Simulation summary

Compound, System, Method, Remark, Adsorption energy before reaction (negative if bound) [eV], Reaction energy (from the separated reactants to the product) [eV], "Reaction energy (from the separated reactants to the product, at the best site found) [eV]"
amorphous SiO₂ with 1.4 free OH per nm², "ligand transfer O* + CH3COCl → O-CO(CH3)* + Cl*, which hands Cl to a top Si atom (originally bonded to 4 O), simulation cell with a 1.45 nm² cross-section parallel to the surface", RPBE//r2SCAN+rVV10, "not checked against measurements; one patch of a glass that a learned potential made; the site is in a strained three-membered ring; the surface is metastable, as it has a lower form", -0.12, -0.39, -0.48